DFT results

1. rhombohedral RhPt₂Au intermetallic in R3̄m, no. 166: r²SCAN field gradient Vzz (Rh) 0.75 ×10²¹ V/m², field gradient Vzz (Pt) 2.61 ×10²¹ V/m², field gradient's asymmetry (Pt) 0.00, field gradient Vzz (Au) 1.82 ×10²¹ V/m², field gradient's asymmetry (Au) 0.00
2. tetragonal barium indium nitride Ba₉In₄N in I4/m, no. 87: r²SCAN field gradient Vzz (In) 3.30 ×10²¹ V/m², field gradient's asymmetry (In) 0.09, quadrupole coupling size (In) 61.7 MHz, highest NQR line (In) 10.3 MHz